{"compound": "Pd6TeS5", "space_group": "No. 155", "method": "HSE", "remark": "doubtful: the cell and its end members may not have kept one structure", "enthalpy of mixing ΔH_mix from the P63/mmc end members PdTe and PdS [meV/atom]": 19.62}